Formula; System; Method; Minimum bond distance r_min(Co–Si) [Å]; Co-Si bond length (max) [Å]; Interatomic distance of the Co-C bond (substrate to adsorbate) [Å]
adsorbate-free (111) surface of CoSi₂ with Si/Co/Si as its top three atomic layers; "surface Co atom (bonded to 7 Si, and to 2 C of the adsorbate; 0.4 Å below the adsorbate-free surface's top heavy atom) beside intact adsorbed CpH, 0.91 nm⁻² coverage"; r2SCAN+rVV10; 2.25; 2.46; 2.19